First-principles data

Task: estimate the harmonic transition-state theory on rev-vdW-DF2 result for the bond-breaking step HCOOH* → COOH* + H* on fluorine-precovered molybdenum (110), 10.7 F nm⁻² (1.12 nm² cell) (remark: this method missed its lab check on clean surfaces' barriers; the layer rearranges into a higher form than its reference, and a lower one may exist; the layer has a lower arrangement that the search missed; the barrier may be too high, as the path starts above the reactants' lowest state).
Answer: log10 k$_{fwd}$ (s⁻¹) at 200 °C 9.1, log10 k$_{fwd}$ (s⁻¹) at 300 °C 9.7, log10 k$_{fwd}$ (s⁻¹) at 400 °C 10.2 and common logarithm of the rate constant of the back reaction in s⁻¹ per site, at 300 °C and unit coverages 3.5

Task: estimate the PBEsol result for an ordered alloy with Ga on 1 of 4 Al sites in AlN (P63mc) (wurtzite structure, neutral Al3GaN4 cell of symmetry P3m1, Ga fills whole (0001) planes).
Answer: average lattice constant a (per host unit cell) 3.131 angstrom and mean c lattice constant per host cell 5.043 angstrom

Task: estimate the PBEsol ΔSCF on r2SCAN+rVV10 geometries result for a surface O atom (bonded to H and Hf, and to In of the adsorbate; 0.1 Å above the adsorbate-free surface's top heavy atom) beside intact adsorbed InMe3 on hydroxylated m-HfO$_2$(-111) with terminal and bridging OH coverages of 2.3 and 2.3 nm⁻² (coverage 0.76 per nm²) (remark: its lab check passed, but had no case like this).
Answer: E$_B$(O 1s) (adsorbate-free surface E$_{vac}$ = 0, calibrated to one experimental line) 536.44 eV and ΔBE(O 1s) vs. the substrate peak 1.10 eV

Task: estimate the rev-vdW-DF2 on r2SCAN+rVV10 geometries result for the reaction Al-O + H2O → Al-OH + H-O of one molecule with one Al-O bond in Al$_2$O$_3$ glass (at one 1.79 Å bond picked as typical, with the attacked Al bonded to 4 O, and the leaving O to 3 Al at angles of 125° and 134° to the bond) (remark: not checked against measurements; a learned potential made the glass; other bonds change too; the search is unsure in glasses with a metal).
Answer: ΔE(free molecule + empty glass → pre-reaction complex) 0.47 eV

Task: estimate the RPBE//rev-vdW-DF2 result for W(C$_2$H$_4$) adsorbed on the W(110) surface (remark: the same calculation in rev-vdW-DF2 missed its lab check).
Answer: ΔE$_f$ (vs. W(s), CH$_4$(g), H$_2$(g)) 2.73 eV

Task: estimate the B3LYP-D4/C-PCM result for the first transition state in the aqueous cleavage of the Si-O bond of Si(OH)3-OCH3 (a cluster model of deposited SiO2) by F⁻ (3 further explicit waters, etchant at 1 mol/L, associative path; at this point: Si-F forms).
Answer: interatomic distance r(Si-O) for the bond to the departing group 1.691 angstrom, imaginary-mode frequency ν$_i$ (magnitude) 159 cm^-1, bond-forming Si–F distance 2.151 angstrom and forming bond–leaving group bond angle 177 deg

Q: What does HSE06 on r2SCAN geometries give for an O atom (bonded to 4 In; 3.46 Å from the defect) at interstitial H (charge +1; as a hydroxyl; nearest metals Zn at 2.4 Å, In at 2.6 Å, Ga at 2.6 Å, In at 2.8 Å and In at 3.1 Å) in non-crystalline In–Ga–Zn oxide with [In]:[Ga]:[Zn] = 5:1:3 (remark: such values missed their lab check; a learned potential made the glass)?
A: The ¹⁷O quadrupole coupling C_Q (eQV_zz/h) is 2.65 MHz.

Q: What does r2SCAN-D4//ωB97X-D3(BJ) give for gaseous GaH2Cl (name: chlorodihydridogallium) (remark: not checked against measurements)?
A: The adiabatic ionization potential is 10.46 eV, the EA (vertical) is 0.37 eV, the electron affinity E(optimized neutral) − E(optimized anion) is 0.84 eV and the vertical detachment energy (VDE) of the anion is 1.79 eV.

Q: What does r2SCAN on HSE06 geometries give for Pt on Si's site next to interstitial H in diamond cubic Si (Fd-3m) (charge 0, spin 1/2, about Cs symmetry, nucleus: Si with 3 Si at 2.35 to 2.37 Å and 1 Pt at 2.38 Å, 2.38 Å from the atom with the most spin) (remark: the isotropic part lacks core polarization)?
A: The isotropic ²⁹Si hyperfine parameter A$_{iso}$ is 17.7 MHz and the ²⁹Si anisotropic hyperfine parameter b (with A∥ = a + 2b) is -0.46 MHz.

Q: What does RPBE//rev-vdW-DF2 give for the reaction Ni(iPr-dad)2(g) + 3 SiH2I2(g) → NiSi2(s) + 2 CH3CN(g) + SiI2(g) + 5 C2H2(g) + 2 HCN(g) + 8 H2(g) + 4 HI(g) (iPr-dad: 1,4-diisopropyl-1,4-diazabutadiene) (remark: this method missed its lab check, putting depositions too far uphill)?
A: The ΔE$_{el}$ for the reaction is 19.25 eV, the ΔG at 200 °C with each gas at 1 bar is 4.14 eV, the ΔG at 300 °C with each gas at 1 bar is 1.52 eV and the ΔG at 400 °C with each gas at 1 bar is -1.12 eV.

Q: What does RPBE//rev-vdW-DF2 give for SiHCl$_3$* dissociation into SiHCl$_2$* and Cl* on the Si-terminated C49-TiSi$_2$(021) surface (a < c < b) (remark: a lower path, on which other bonds change too, may exist; the saddle is mainly another motion than the bond's breaking; further bonds break past the saddle)?
A: The transition-state energy relative to the gas-phase reactant is 1.04 eV.

Task: estimate the r²SCAN result for the P$_\text{Si}$-B$_\text{Si}$ complex in α-quartz SiO$_2$ (charge +1, C1 symmetry, local vibrational mode: the 2nd highest of 2, in a phonon gap).
Answer: squared amplitude of the normalised mass-weighted eigenvector on one O atom at a distance of 1.45 Å from the defect B 0.55, fractional contribution of the defect's boron atom to the kinetic energy of the mode 0.10, mode KE fraction on one nearby Si 0.09, squared amplitude of the normalised mass-weighted eigenvector on one O atom at a distance of 1.44 Å from the defect B 0.08, fractional contribution of the defect's phosphorus atom to the kinetic energy of the mode 0.04 and squared amplitude of the normalised mass-weighted eigenvector on one O atom at a distance of 1.51 Å from the defect P 0.04

Task: estimate the r2SCAN-D4/SMD//B3LYP-D4 result for the Si(NH$_2$)$_3$-N(SiH$_3$)$_2$ + 2 HF reaction in water (Si–N cleavage, silicon nitride cluster model) (3 further explicit waters, etchant at 1 mol/L, its parts already together, associative path) (remark: this method missed its lab check).
Answer: free energy of the pre-reaction complex with respect to the isolated reactants at 25 °C -13.4 kJ/mol, ΔG$_{TS1}$ relative to the sum of the isolated reactants (Si–F bond making, T = 25 °C) -2.9 kJ/mol, ΔG of the first intermediate (adduct) vs. separated reactants at 25 °C -44.7 kJ/mol, TS2 free energy vs. free reactants (2 H transfers, 25 °C) -43.4 kJ/mol, ΔG(IM2) relative to isolated reactants (adduct, T = 25 °C) -66.2 kJ/mol and TS3 free energy referenced to the free reactants (Si-F bond making, 25 °C) -57.7 kJ/mol

Q: What does HSE06 give for the point defect Mg$_\text{In}$ in bixbyite In$_2$O$_3$ (Ia-3, #206) (charge 0, spin 1/2, on the In site with 6 O at a mean 2.19 Å, about C2 symmetry, nucleus: In with 6 O at 2.12 to 2.24 Å, 4.45 Å from the atom with the most spin, mean of 2 alike) (remark: a lower, rearranged state exists; the isotropic part lacks core polarization)?
A: The indium-115 isotropic HFC constant is -8.56 MHz and the anisotropic ¹¹⁵In hyperfine interaction constant b (A∥ = a + 2b) is 0.18 MHz.

Q: What does LAK on r2SCAN geometries give for B-doped 4H-SiC (P6₃mc, 1.0×10²¹ cm⁻³, 2.08% of Si sites substituted) (periodic array of neutral dopants, site beside 4 C (hexagonal), at the undoped r2SCAN lattice, site symmetry 3m, no spin-orbit coupling) (remark: not checked against measurements; another form is close in energy, and other methods may prefer it)?
A: The number of free holes per dopant atom is 1.

Q: What does r²SCAN give for Hf$_{0.75}$Zr$_{0.25}$O$_2$ (polar orthorhombic Pca2₁) doped with Ba on 3.12% of the cation sublattice and charge-balanced by vacancies on 1.56% of O sites (stress-free, one quasi-random Hf23Zr8BaO63 cell, single domain, axis 1 the long one and 3 along the polarization as counted from fluorite) (remark: not checked against measurements)?
A: The elastic constant C$_{11}$ is 356 GPa, the elastic constant C$_{22}$ is 370 GPa, the elastic constant C$_{33}$ is 375 GPa, the elastic constant C$_{23}$ is 120 GPa, the elastic constant C$_{13}$ is 103 GPa and the elastic constant C$_{12}$ is 131 GPa.

Q: What does LAK on r2SCAN geometries give for an In atom (neighbours O at 2.08, 2.19, 2.20, 2.21 and 2.25 Å; nearest metal Zn at 3.01 Å; 5.06 Å from the defect) at an O vacancy (charge +1; the missing O was bonded to 2 In and 1 Ga; nearest metals In at 1.9 Å, In at 2.0 Å, Ga at 2.8 Å, In at 3.2 Å and In at 4.0 Å) in non-crystalline In–Ga–Zn oxide with [In]:[Ga]:[Zn] = 4:1:1 (remark: a learned potential made the glass; it may ionize in a larger cell; this form is never the stable one in HSE06)?
A: The site-projected s spin magnetisation (PAW sphere) is 0.003 electrons, the p-orbital spin population in the atom's PAW sphere is 0.001 electrons and the net spin of d character in the atom's projector augmented-wave sphere is 0.000 electrons.

Q: What does r²SCAN give for an O atom (bonded to 2 Ga and 1 Zn; 3.50 Å from the defect) at an O vacancy holding two H (charge +2; as one H on metal and a hydroxyl; the missing O was bonded to 1 In and 3 Zn; nearest metals Zn at 2.0 Å, Zn at 2.0 Å, In at 2.1 Å, Zn at 2.4 Å and Zn at 3.6 Å) in non-crystalline In–Ga–Zn oxide with [In]:[Ga]:[Zn] = 1:1:2 (remark: not checked against measurements; a learned potential made the glass; without the cell's charged background, about 0.2 eV higher per unit of positive charge; with the core hole its sign may differ)?
A: The initial-state O 1s core-level binding energy shift relative to the O average in the defect-free film is 0.07 eV and the defect-induced initial-state shift in the O 1s binding energy of the same atom is 0.31 eV.

Q: What does r2SCAN+rVV10//rev-vdW-DF2 give for Al(C2H5)3 adsorbed on Al-terminated θ-CuAl2(001) precovered with 2.2 acac per nm² (1.83 nm² cell, acac: acetylacetonate) (remark: the same calculation in rev-vdW-DF2 missed its lab check on clean surfaces; the surface itself rearranges; the layer rearranges into a higher form than its reference, and a lower one may exist; the layer has a lower arrangement that the search missed; the clean surface's cell may differ in width; it binds differently on the clean surface)?
A: The adsorption energy penalty vs. the clean surface (positive = weaker binding) is 0.44 eV.

Q: What does rev-vdW-DF2//r2SCAN+rVV10 give for (diisopropylamino)silane adsorbed on a full inhibitor layer of (dimethylamino)trimethylsilane (bound by SiMe3(NMe2) → SiC5H14N* + ½ H2; 1.9 per nm²) on clean (0001) surface of ruthenium (1.57 nm² cell) (remark: not checked against measurements)?
A: The E$_{ads}$ of the molecule (negative = bound) is -0.49 eV.

Task: estimate the PBEsol on HSE06 geometries result for the point defect Cu$_\text{Ga}$ in GaN (charge -1, spin 1/2, about Cs symmetry, nucleus: Ga with 4 N at 1.92 to 1.97 Å, 3.14 Å from the atom with the most spin, mean of 2 alike) (remark: not a gapped ground state in this method; the isotropic part lacks core polarization).
Answer: A$_{iso}$(⁶⁹Ga) -22.9 MHz and ⁶⁹Ga anisotropic hyperfine parameter b (A∥ = a + 2b) 0.71 MHz

Q: What does HSE06 on r2SCAN geometries give for an In atom (bonded to 6 O; 3.95 Å from the defect) at interstitial H (charge -1; as a hydroxyl; nearest metals Zn at 2.4 Å, Zn at 2.6 Å, In at 2.8 Å, In at 2.8 Å and In at 2.9 Å) in InGaZnO$_4$ in the amorphous phase (remark: such values missed their lab check, which had only other elements; a learned potential made the glass; it may ionize in a larger cell; metals trap two of the electrons, and in HSE06 such forms are almost never as stable as charge +1)?
A: The indium-115 quadrupolar coupling C_Q is 254 MHz.

Task: estimate the r²SCAN result for a Ga atom (neighbours O at 1.84, 1.85 and 1.87 Å; nearest metal Zn at 2.91 Å; 1.74 Å from the defect) with the most spin in its sphere at an O vacancy (charge +1; the missing O was bonded to 1 Ga and 3 Zn; nearest metals Ga at 1.7 Å, Zn at 1.9 Å, Zn at 2.5 Å, Zn at 2.7 Å and Ga at 3.2 Å) in amorphous Ga-Zn oxide (Ga:Zn = 1:5) (remark: not checked against measurements; a learned potential made the glass; this method's Ga and In couplings were 30 to 70% too small in two measured radicals; the isotropic part lacks core polarization; this form is never the stable one in HSE06).
Answer: a$_{iso}$ for ⁶⁹Ga 2019 MHz, ⁶⁹Ga principal HFCC (smallest in magnitude) 1949 MHz, principal value of A(⁶⁹Ga) with the second-largest magnitude 1951 MHz and ⁶⁹Ga HFC tensor principal value of greatest magnitude 2158 MHz

Task: estimate the r2SCAN-D4//ωB97X-D3(BJ) result for the gas-phase dissociative ionization e⁻ + HfCl3(NHMe) → HfCl2(NHMe) + Cl⁺ + 2 e⁻ (remark: not checked against measurements).
Answer: 0 K thermochemical threshold energy 18.32 eV